Calculated properties

La2WN4 (Fddd) was studied in r2SCAN shifted to the HSE06 gap, where its long-wavelength refractive index equals 2.53, its high-frequency dielectric constant ε$_∞$ equals 6.42, its optical constant n at 589 nm equals 2.68, its birefringence in the long-wavelength limit equals 0.108, its birefringence at 589 nm equals 0.125 and its E$_{onset}$ (direct absorption, α = 1/μm) equals 2.79 eV.
Ag$_2$VF$_6$ (No. 136) was studied in r2SCAN+U shifted to the HSE06 gap, where its long-wavelength refractive index equals 1.70, its high-frequency dielectric constant ε$_∞$ equals 2.90, its optical constant n at 589 nm equals 1.76, its birefringence in the long-wavelength limit equals 0.041, its birefringence at 589 nm equals 0.060 and its Abbe value equals 14.
MgCdSn$_2$As$_4$ (No. 82) was studied in r2SCAN+rVV10 shifted to the HSE06 gap, where its long-wavelength refractive index equals 3.32, its high-frequency dielectric constant ε$_∞$ equals 11.0, its optical constant n at 589 nm equals 4.17, its birefringence in the long-wavelength limit equals 0.032, its birefringence at 589 nm equals 0.194 and its E$_{onset}$ (direct absorption, α = 1/μm) equals 0.94 eV.
Within r2SCAN+rVV10 shifted to the HSE06 gap, C10H10N12O2Zn (P21/c) is found to have a long-wavelength refractive index of 1.80, a high-frequency dielectric constant ε$_∞$ of 3.24, an optical constant n at 589 nm of 1.85, a birefringence in the long-wavelength limit of 0.486, a birefringence at 589 nm of 0.548 and an Abbe value of 22.